Computed values

[r2SCAN+DMFT at 600 K with a fixed double counting] trigonal KBa2CrNbReO9 [P3m1, No. 156], double counting: fixed, bands: r2scan, kelvin: 600 (remark: sensitive to the assumed scattering): paramagnet's power factor at 600 K by DMFT = 1.3 μW/(cm K²)
[r2SCAN] tetragonal Th2Si [I4/m, No. 87]: net moment = 0.00 μB per atom
[r2SCAN] rhombohedral Fe8Co7Ni [R3m, No. 160], (10-11) face: surface energy = 2.81 J/m²
[PBEsol] rhombohedral Sc3BN [R-3m, No. 166]: logarithmic mean energy of the phonons that couple = 36.3 meV, product of λ and the phonons' mean square energy = 573 meV²
[r2SCAN+rVV10] orthorhombic InGeSiAs [Pmn21, No. 31]: shear modulus = 42 GPa, Young's modulus = 105 GPa
[HSE06] tetragonal Cu4MgNb2Te8 [P-4m2, No. 115]: calculated band gap = 1.31 eV
[r2SCAN+rVV10] SbP [R3m]: density = 5.47 g/cm³, cohesive energy = 3.09 eV/atom, states at Fermi level = 0.076 per eV per atom
[r2SCAN] ZnGe5As2 [P-4m2], (001) surface: surface energy = 0.64 J/m²
[r2SCAN] trigonal Ti3Si2N6 [P-3m1, No. 164]: energy above competing phases = 76 meV/atom, states at Fermi level = 0.21 per eV per atom
[r2SCAN+rVV10] rhombohedral Ca4SnTe5 [R-3m, No. 166], (0001) face (remark: may be polar): surface energy = 1.41 J/m²
[r2SCAN+U] monoclinic RhVO4 [P21, No. 4], spin-unpolarized: energy of formation = -1.74 eV per atom
[r2SCAN] cubic Y3MgO [Pm-3m, No. 221]: shear modulus = 53 GPa, Young's modulus = 127 GPa